Simulation summary

| Formula | Space group | System | Method | Remark | Result |
|---|---|---|---|---|---|
| Si-H bond cleavage in Si(GeH₃)₃-H (SiGe cluster model) by aqueous NH₂O⁻ | - | 3 further explicit waters, etchant at 1 mol/L, associative path | LC-ωPBE-D3(BJ)/SMD//B3LYP-D4 | this method missed its lab check | Gibbs energy of the reactant complex relative to the separated reactants (25 °C) 28.1 kJ/mol; Gibbs energy of the intermediate relative to the separated reactants (adduct, 25 °C) 16.4 kJ/mol; Gibbs energy of the second transition state relative to the separated reactants (Si-H breaks and H transfer, 25 °C) 77.4 kJ/mol; Gibbs energy of the product complex relative to the separated reactants (25 °C) -24.5 kJ/mol |
| a single Al adatom on Zr(0001) | - | - | PBEsol | the same calculation in r2SCAN+rVV10 missed its lab check on metal adatoms | adsorption energy from the free atom (negative if bound) -3.747 eV |
| Ge(100) (2×1) surface with two H per dimer, one on each dimer atom | - | reaction Ge-H* + SiH3(NiPr2) → Ge-SiH3* + HNiPr2 (ligand exchange on a hydrogen-ended surface), 1.28 nm² cell | ωB97M-V//r²SCAN+rVV10 | not checked against measurements | activation barrier (largest rise from a minimum to a saddle) 0.73 eV; transition-state energy (relative to the separated reactants) 0.17 eV; reverse barrier (largest rise from a minimum to a saddle) 0.60 eV |
| La₂Si₂O₇ (amorphous) | - | reaction Si-O + HF → Si-F + H-O of one molecule with one Si-O bond, at one 1.66 Å bond picked as typical, with the attacked Si bonded to 4 O, and the leaving O to 2 Si at an angle of 118° to the bond | rev-vdW-DF2 on r²SCAN+rVV10 geometries | the same calculation in r2SCAN+rVV10 missed its lab check on reaction energies; a learned potential made the glass; other bonds change too; the search is unsure in glasses with a metal; the attacked bond doesn't fully break | reaction energy (from the free gas and the empty glass, negative if favourable) 0.59 eV |
| 4H-SiC | P63mc | As on Si's site next to P on C's site, on the hexagonal site of C and the quasi-cubic site of Si, net spin 0 μB at charge +2 and 1 μB at charge +1, in a metastable form at charge +2 | DD-r²SCAN | the same atoms are lower as another defect; one charge is never the lowest (negative U); the pair isn't bound at some charges; from an extrapolated curve; such barriers missed their lab check, and real ones can be far lower | classical capture barrier from the configuration-coordinate curves (electron capture at charge +2) 0.09 eV; Marcus capture barrier (electron capture at charge +2) 0.02 eV; Marcus capture barrier (hole capture at charge +1) 1.51 eV |
| CHCCCH adsorbed on the Al/Ru-terminated RuAl(110) surface | - | - | rev-vdW-DF2 | this method missed its lab check on binding energies | harmonic free energy of adsorption at 10 Pa (200 °C) -2.78 eV; harmonic free energy of adsorption at 10 Pa (300 °C) -2.49 eV; harmonic free energy of adsorption at 10 Pa (400 °C) -2.20 eV |
| loss of one H atom from adsorbed H₂O₂ to the Rh(111) surface, leaving OOH* and H*, at an oxygen precoverage of 11.9 atoms per nm² | - | 1.01 nm² cell | harmonic transition-state theory on RPBE//rev-vdW-DF2 | the layer rearranges into a higher form than its reference, and a lower one may exist; an adsorbed state may be short-lived | log10 of the backward rate constant in s⁻¹ (300 °C, per site at unit coverages) 12.6 |
| amorphous multicomponent oxide with In, Ga and Zn cations in a mole ratio of 3:2:1 | - | O atom (neighbours Ga at 1.86 Å (which has 5 O), In at 2.10 Å (6 O), In at 2.12 Å (6 O)), defect-free, quenched sample 7, 1 eV broadening, energy scale calibrated to ZnO's measured peak | LAK with a full core hole on r²SCAN geometries | such values missed their lab check; a learned potential made the glass | onset of the O K-edge absorption (where the cross-section reaches 0.25 Mb) 531.96 eV; centroid of the O K-edge absorption (over 528 to 548 eV) 538.61 eV; peak energy of the O K-edge absorption (1st of 2 peaks) 534.7 eV; peak energy of the O K-edge absorption (2nd of 2 peaks) 540.1 eV |
| H diffusion in fcc Ir along the Σ3 (112) symmetric tilt grain boundary with tilt axis [11̄0] | - | - | RPBE | the same calculation in r2SCAN missed its lab check | segregation energy from its most stable site in bulk Ir (negative if bound) -0.61 eV |
| MoP | No. 187 | Fe diffusing by the vacancy mechanism, on Mo's site, paired with a vacancy of Mo | optB86b-vdW on r²SCAN geometries | not checked against measurements | solute-vacancy binding energy (positive if they attract) 0.05 eV |
| β-Si3N4(0001) with 6.0 NH2 and 6.0 NH per nm² | - | band of the Si-Cl stretch of Cl bonded to Si (one mode per cell) at the reacting site after the step N-H* + SiMe3Cl → N-SiMe2Cl* + CH4, 1.5 nm² cell | HSE06-D3(BJ) | such values missed their lab check in r2SCAN+rVV10; the product may have lower forms; less sure, as it couples to atoms that were held | harmonic wavenumber 466 cm-1 |
| interstitial O near the interface of HfO2/SiO2 on Si(110) | - | 1.6 Å into the amorphous HfO2 from interface 3, the second interface of SiO2 with HfO2, bonded to 2 Hf + 1 O at charge 0, bonded to 3 Hf at charge -2 | HSE06 | one site in one model | net spin moment (charge state 0) 0.00 μB; length of the O atom's shortest bond, to O (charge state 0) 1.475 Å; intrinsic atomic orbital (IAO) charge of the O atom (charge state 0) -0.40 e |